Computed values

At the r2SCAN+rVV10 level, the etch step (*Si)3SiF + CF3(g) → (*Si)2SiF(CF3) + *Si• (CF3• breaking the Si-Si back bond) on Si(111), with one F on each top Si atom (1.15 nm² cell) (remark: this method missed its lab check on barriers; semilocal DFT tends to lower or remove radicals' barriers) shows an activation energy from the adsorbed state of 0.69 eV, a TS energy relative to separated reactants of 0.49 eV and a max_(i<j) (E_j − E_i) along the reaction path of 0.69 eV.

According to ωB97M-V//r2SCAN+rVV10, the reaction SiMe3(NHSiMe3) → hmds* + H* (by N-H scission, opening one of the surface's Si-O bonds; SiMe3(NHSiMe3) = hexamethyldisilazane) on methylated amorphous SiO2 (a model of SiOCH), with 2.8 Si-CH3 and 1.4 OH per nm² (1.45 nm² cell) (remark: r2SCAN+rVV10 missed its lab check on barriers; a higher saddle may lie on the way; one patch of a glass that a learned potential made; the saddle may be that of another motion; the slab may have a lower form) has an activation barrier from the adsorbed state of 1.97 eV and a TS energy relative to separated reactants of 0.97 eV.